Simulation summary

[r2SCAN on r2SCAN+rVV10 geometries] bare (0001)-oriented ruthenium surface, C atom (bonded to O and 2 C, and to Ru of the surface; C-O 1.39 Å, C-C 1.47 to 1.52 Å, C-surface Ru 2.19 Å) of intact adsorbed hexafluoroacetylacetone (enol), adsorbed at a surface density of 0.99 × 10¹⁴ per cm²: ground-state q_Bader(C) = 0.52 e, Bader charge of C with the core hole (hole charge included) = -0.49 e, change in adsorbate Bader electron population from the ground state to the core-hole state (overestimates electron transfer) = 0.84
[LAK on r2SCAN geometries] amorphous oxide with a metal composition of In:Ga:Zn = 4:2:3, O atom (bonded to 2 In and 1 Zn at 1.89 to 2.10 Å), defect-free, melt-quenched sample 1 (remark: such values missed their lab check; a learned potential made the glass): ¹⁷O quadrupole coupling constant (C_Q) = 5.80 MHz
[GGA-PBEsol] polar orthorhombic (Pca21) Hf0.5Zr0.5O2 with Ga on 6.25% of the cation sites and compensating vacancies on 1.56% of the O sites, (111) film at +1% biaxial strain, one quasi-random Hf15Zr15Ga2O63 cell, single domain, axis 1 the long one and 3 along the polarization as counted from fluorite (remark: not checked against measurements): effective thin-film piezoelectric coefficient d33,f (substrate-clamped, along the surface normal) = -1.68 pm/V
[r²SCAN] Ga2O3 in the amorphous phase, 13 O atoms (those within 4 Å of the defect) at an O vacancy (charge 0; the missing O was bonded to 3 Ga; nearest metals Ga at 1.5 Å, Ga at 1.6 Å, Ga at 2.2 Å, Ga at 3.4 Å and Ga at 3.5 Å) (remark: not checked against measurements; a learned potential made the glass): average O 1s XPS binding-energy shift (initial-state approximation, referenced to the same atoms without the defect) = -0.11 eV
[detailed balance with unit sticking on optB88-vdW//rev-vdW-DF2] HCHO on tetragonal WSi2(112) with Si termination (remark: the same calculation in rev-vdW-DF2 missed its lab check on binding energies): common logarithm of the desorption rate coefficient k_des in s⁻¹ at 200 °C = -1.8, common logarithm of the desorption rate coefficient k_des in s⁻¹ at 300 °C = 1.5, common logarithm of the desorption rate coefficient k_des in s⁻¹ at 400 °C = 3.8
[r2SCAN ΔSCF on HSE06 geometries] non-crystalline Al2O3 layer over a non-crystalline InGaZn4O7 underlayer, In atom (bonded to 6 O at 2.13 to 2.32 Å; 0.7 Å into the amorphous InGaZn4O7 from the interface) in a stack (remark: atoms' shifts narrowly missed their lab check; one small model of the interface): In 3d core-level shift with respect to the mean binding energy in the a-InGaZn4O7 interior = 0.43 eV
[ωB97M-V/SMD//B3LYP-D4] intermediate in the aqueous cleavage of the Si-H bond of Si(GeH3)3-H (a cluster model of SiGe) by HF, 3 further explicit waters, etchant at 1 mol/L, associative path; at this point: adduct: Si-H WBO (bond to leaving group) = 0.91, IAO partial charge of the central Si = 0.48 e, leaving H atom charge (IAO) = -0.15 e, Wiberg index of the Si–F bond just formed = 0.29
[transition-state theory with Eckart tunneling on ωB97M-V//ωB97X-D3(BJ)] gas-phase protolysis MoCp(CO)2(NO) + HI → MoI(CO)2(NO) + CpH (remark: this method missed its lab check on rates): log10 k at 100 °C (high-pressure limit, k in cm³ molecule⁻¹ s⁻¹) = -28.8, log10 k at 200 °C (high-pressure limit, k in cm³ molecule⁻¹ s⁻¹) = -25.7, log10 k at 300 °C (high-pressure limit, k in cm³ molecule⁻¹ s⁻¹) = -23.7, log10 k at 400 °C (high-pressure limit, k in cm³ molecule⁻¹ s⁻¹) = -22.3
[r2SCAN-D4//ωB97X-D3(BJ)] CFI2⁺ formation from gas-phase CFClI2 (e⁻ + CFClI2 → CFI2⁺ + Cl + 2e⁻): reaction threshold energy from thermochemistry at 0 K = 10.63 eV
[rev-vdW-DF2] SiCl2F(ads) → SiClF(ads) + Cl(ads) on Si-terminated NiSi2(111) (remark: this method missed its lab check): intrinsic activation energy of the surface step, from the adsorbed reactant = 0.79 eV
[DD-RSH-CAM] sapphire (Al2O3), tungsten at an interstitial site (W_i) (remark: a lower state may be missing; spin-orbit coupling matters here, and is left out; less sure for a partly filled d or f shell; the host's gap may be too wide; the guest may have taken a host atom's site; this method missed its lab check): (+5/+4) charge transition level above the VBM = 2.91 eV, (+5/+4) charge transition level below the CBM = 7.07 eV, (+4/+3) charge transition level above the VBM = 4.16 eV, (+4/+3) charge transition level below the CBM = 5.82 eV, (+3/+2) charge transition level above the VBM = 6.27 eV, (+3/+2) charge transition level below the CBM = 3.71 eV
[r²SCAN] trigonal NTa2 (space group #162), Cl at a vacancy trap on the N sublattice, most stable of the nonequivalent N vacancy sites, Cl neighboring 6 Ta (remark: not checked against measurements; the lowest interstitial has a host atom off its site, which may take a high barrier to reach): interstitial Cl–vacancy binding energy without zero-point correction (positive = attractive) = 2.49 eV, ZPE-corrected binding energy of interstitial chlorine to the vacancy (positive for attraction) = 2.48 eV
[scalar-relativistic CCSD(T)] isolated neutral H–Au atom pair, lowest-lying state found, central collision (b = 0), energy in the centre-of-mass frame (remark: not checked against measurements): r_min at 1000 eV = 0.226 angstrom, r_min at 3000 eV = 0.1319 angstrom
[r2SCAN-D4/SMD//B3LYP-D4] Si–N bond cleavage by HF together with H3O⁺ in the silicon nitride cluster model Si(NH2)3-NHSi(OH)3 in aqueous solution, 1 M pre-complexed etchant, +3 explicit H2O, associative route (remark: this method missed its lab check; the change with temperature is unreliable; probably overstates the barrier, as another protonated group would leave first; another path, with a much lower barrier, may be taken instead; ωB97M-V's Si-N barriers are far below those from measured etch rates): log10 k (Eyring, per bond, k in s⁻¹, 80 °C, 1 M preassociated etchant) = 3.6
[rev-vdW-DF2] surface step MoO(OH)Cl2* + H* → MoOCl2* + H2O* on the (110) face of molybdenum (remark: this method missed its lab check; the saddle is only one stage's, and another may be higher; DFT didn't follow the whole path; further bonds break past the saddle): energy barrier measured from the isolated adsorbed reactants = 1.47 eV
[r2SCAN+rVV10//rev-vdW-DF2] surface step CH3NC(CH3)NCH* + O* → CH3NC(CH3)NC* + OH* on the (111) face of iridium (remark: the same calculation in rev-vdW-DF2 missed its lab check): energy barrier measured from the isolated adsorbed reactants = 1.67 eV
[GGA-PBEsol] isolated Pt adatom on Ag(111), not reacted with the substrate (remark: the same calculation in r2SCAN+rVV10 missed its lab check; the program warned about an electronic state): single-atom adsorption strength relative to the gas-phase atom (higher = more strongly bound) = 4.24 eV
[rev-vdW-DF2//r2SCAN+rVV10] fluorinated rutile SnO2(110), with 4.7 terminal F and 4.7 bridging F per nm², after adsorbing 3.1 HF per nm², removal of one surface atom as SnF4(g), 1.29 nm² cell (remark: not checked against measurements; a rebuilt layer, which a real surface needn't reach; an upper bound; sensitive to the slab's thickness): energy of removal at the most favourable site found, using surface ligands where any are needed = 1.20 eV
[DLPNO-CCSD(T)/CBS//B3LYP-D4 plus ωB97M-V/SMD solvation with no outer waters and a literature proton hydration energy] formation of neutral [Al(C6H5O7)(H2O)3] and H⁺ from the [Al(C6H6O7)(H2O)3]⁺ cation in water, ligand, in any protonation state: citrate (remark: the same calculation in ωB97M-V/SMD missed its lab check; the method's mean absolute error on like measurements is 4.4 log units): pKa value at 25 °C = -0.1
[optB88-vdW//rev-vdW-DF2] Al(CH3)2Cl/Rh(211) adsorption system (remark: the same calculation in rev-vdW-DF2 missed its lab check on binding energies; some starts fell apart, so it may be short-lived): harmonic Gibbs free energy of adsorption at 10 Pa and 200 °C = -1.15 eV, harmonic Gibbs free energy of adsorption at 10 Pa and 300 °C = -0.89 eV, harmonic Gibbs free energy of adsorption at 10 Pa and 400 °C = -0.63 eV
[PBEsol (partly with r2SCAN force constants) + T-matrix and Boltzmann transport] monoclinic HfO2 (space group P21/c), V on Hf's site, charge +1, no free-carrier scattering, averaged over directions (remark: the same calculation in r2SCAN missed its lab check on dopants that give free carriers; the defect's scattering is probably a little low; the host's anharmonic force constants fit less well than usual): lattice thermal conductivity (LTC) with 1 × 10^17 defects/cm^3 at T = 300 K = 13.1 W/(m K), κph (T = 300 K, n_def = 1 × 10¹⁸ cm⁻³) = 13.1 W/(m K), lattice thermal conductivity at 300 K for a defect concentration of 1 × 10¹⁹ cm⁻³ = 12.9 W/(m K), lattice heat conductivity for 1 × 10²⁰ defects per cubic centimetre at 300 K = 11.3 W/(m K), lattice part of the thermal conductivity at 300 K with 1 × 10²¹ defects per cm³ = 6.55 W/(m K)
[unimolecular rate theory on ωB97M-V//PBE0-D3(BJ)] gaseous CH3N(CH3)CCH, 10 Pa in 100 Pa of N2 (remark: this method missed its lab check on main-group rates; faster routes may be missing): decadic logarithm of the maximum total rate coefficient for single-step unimolecular decomposition in s⁻¹ at 100 °C = -20.3, decadic logarithm of the maximum total rate coefficient for single-step unimolecular decomposition in s⁻¹ at 200 °C = -12.0, decadic logarithm of the maximum total rate coefficient for single-step unimolecular decomposition in s⁻¹ at 300 °C = -6.6, decadic logarithm of the maximum total rate coefficient for single-step unimolecular decomposition in s⁻¹ at 400 °C = -3.0, temperature at which the upper bound on the total single-step unimolecular decomposition rate constant reaches 0.01 s⁻¹ = 435 °C
[r2SCAN+rVV10] SiF2 on NH-terminated TiN(111), with 1 ML NH in the next-layer N sites, non-dissociative adsorption, θ = 1.08 nm⁻² (remark: an idealized termination): sum of the net atomic Bader charges over the adsorbate = 1.52 e, work function change upon adsorption = 0.65 eV
[rev-vdW-DF2//r2SCAN+rVV10] Ge(001)-(2×1) with all other surface sites capped by H, reaction Si2H6(g) → SiH3* + SiH3* (dissociative adsorption; SiH3 goes to the Ge atom and SiH3 to the Sn atom) at the two atoms of one dimer (bare Ge and bare Sn), slab model with a 2.56 nm² lateral cell (remark: not checked against measurements): adsorption energy prior to reaction, negative for binding = -0.40 eV, energy of reaction, from isolated reactants to product = -1.42 eV
[ωB97M-V/SMD//B3LYP-D4] aqueous-phase H3O⁺-promoted hydrolysis of the Si–O linkage in SiF3-OH, plus 3 explicit H2O, etchant conc. 1 M, proceeding associatively (remark: this method missed its lab check; probably too high, as the hydronium must stay beside the bond): reactant complex (RC) electronic energy relative to infinitely separated reactants = -28.4 kJ mol⁻¹, electronic energy of the first transition state (Si-O bond formation) relative to the separated reactants = -18.4 kJ mol⁻¹, electronic energy of INT1 (adduct) relative to the isolated reactants = -36.5 kJ mol⁻¹, electronic energy of the transition state involving 2 hydrogen transfers (TS2) referenced to the infinitely separated reactants = -4.3 kJ mol⁻¹, INT2 (adduct) electronic energy relative to infinitely separated reactants = -36.5 kJ mol⁻¹, electronic energy of the third transition state (Si–O bond breaking) with respect to the separated reactants = -17.1 kJ mol⁻¹
[r2SCAN+rVV10//rev-vdW-DF2] MoCl5* + SiH3* → MoCl4* + SiH3Cl* step on the (110) surface of Mo3Si with Si termination (remark: this method puts whole depositions too far uphill): ΔEr (each adsorbed species calculated separately) = -0.30 eV
[scalar-relativistic r2SCAN] isolated neutral Cu–Mo atom pair, lowest-energy electronic state found: HOMO level at 2.2 Å separation = -4.44 eV
[r2SCAN+rVV10] methylated a-SiO2 representing SiOCH, with surface densities of 2.8 nm⁻² for Si-CH3 and 1.4 nm⁻² for OH, tricarbonyl(2,3-dimethylbutadiene)ruthenium adsorbed on a full inhibitor layer of (dimethylamino)trimethylsilane (bound by SiMe3(NMe2) + H* → SiC3H9* + C2H7N; 0.7 per nm²), 1.45 nm² of surface per supercell (remark: not checked against measurements; one patch of a glass that a learned potential made; the slab may have a lower form): molecular ΔE_ads (negative for binding) = -0.60 eV
[scalar-relativistic LDA] isolated neutral I–Ta atom pair, lowest-energy state found, separate α and β spatial orbitals (remark: unlike r2SCAN's): net number of unpaired electrons at 2.4 Å = 2
[HSE06 on r2SCAN geometries] melt-quenched amorphous InGaZnO4 (quench rate 3 K/ps), O atom (bonded to 2 Ga and 1 Zn; 3.17 Å from the defect) at an O vacancy (charge 0; the missing O was bonded to 1 In, 1 Ga and 2 Zn; nearest metals Ga at 1.7 Å, Zn at 1.7 Å, In at 2.6 Å, Zn at 2.8 Å and Ga at 3.7 Å) (remark: such values missed their lab check; a learned potential made the glass): ¹⁷O quadrupole coupling constant (C_Q) = 4.99 MHz
[PBE0-D3(BJ)//ωB97X-D3(BJ)] dipolar dissociation (DD) channel e⁻ + Sn(OH)4 → [OH]⁻ + [Sn(OH)3]⁺ + e⁻ (gas phase) (remark: not checked against measurements): reaction threshold energy from thermochemistry at 0 K = 10.09 eV
[collision-limit rate theory on r2SCAN-D4//ωB97X-D3(BJ)] the gas-phase protolysis Ni(acac)2 + CH3OH → Ni(CH3O)(acac) + Hacac, Hacac: acetylacetone (enol), acac: acetylacetonate (remark: the same calculation in ωB97M-V missed its lab check on rates; no saddle was found, and the real rate may be far lower; a ground state's spin is unsure): common logarithm of an upper bound on the second-order rate coefficient in cm³ molecule⁻¹ s⁻¹ at 100 °C in the infinite-pressure limit = -21.3, common logarithm of an upper bound on the second-order rate coefficient in cm³ molecule⁻¹ s⁻¹ at 200 °C in the infinite-pressure limit = -18.5, common logarithm of an upper bound on the second-order rate coefficient in cm³ molecule⁻¹ s⁻¹ at 300 °C in the infinite-pressure limit = -16.6, common logarithm of an upper bound on the second-order rate coefficient in cm³ molecule⁻¹ s⁻¹ at 400 °C in the infinite-pressure limit = -15.3